Simulation summary

At the PBEsol level, a (11-20)-oriented surface of YSiO (space group R-3m, No. 166) (7.5 Å film) shows an electron affinity of 3.6 eV.
According to r2SCAN, a (0 1 0)-oriented surface of InAlBSb3 (space group Imm2, No. 44) (4.2 Å film) has an electron affinity of 3.9 eV.
At the LAK level, a (0 0 1)-oriented surface of Na2TiO3 (space group C2/c, No. 15) (5.0 Å film) shows an electron affinity of 1.1 eV.
According to PBEsol, a freestanding sheet of SnGeBi4Te8 has an electron affinity of 4.3 eV.
According to N12-SX, a (11-20)-oriented surface of Ti3Pt2NiGe3 (space group P3m1, No. 156) (4.1 Å film) has an electron affinity of 3.5 eV.
At the r2SCAN level, a (100) film of Cd3Zn2S5 (about 8 Å thick ({110} on the underlying cubic axes)) shows an electron affinity of 3.9 eV.
At the SCAN level, an I dopant on a Br site in a sheet of C3NH5Br (25% I) (remark: doubtful) shows an electron affinity of 2.9 eV.
According to HSE06, a (1 0 1)-oriented surface of Rb2Hg2SnI4 (space group I4/mmm, No. 139) (12.5 Å film) has an electron affinity of 3.8 eV.
According to r²SCAN+rVV10, the (001) surface of FeNb2O6 (space group C2/m) (11.9 Å film) has an electron affinity of 2.9 eV.
According to HSE06, a (1 1 0)-oriented surface of SrPbSe2 (space group P4/mmm, No. 123) (15.4 Å film) has an electron affinity of 3.1 eV.
According to r²SCAN+rVV10, the (010) surface of GaAlS2Se (space group Cm) (7.5 Å film) has an electron affinity of 3.9 eV.
According to LDA+U, the (100) surface of CaZrV2O8 (space group I-4m2) (7.0 Å film) has an electron affinity of 4.6 eV.